Simulation summary

- Ga2PSb(11-20) surface (P3m1), 8.1 Å thick: GGA-PBE (remark: doubtful: it includes the strain energy of another functional's geometry) surface energy 0.36 J/m^2
- TiSiC2(10-10) surface (P6_3mc), 13.8 Å thick: DFT-LDA electron affinity χ 3.26 eV